Calculated properties

At the r²SCAN level, HfZrMo<sub>2</sub>Si<sub>2</sub> (I4mm, No. 107) shows a DOS within ~0.2 eV of E<sub>F</sub> of 0.484 states/eV per atom.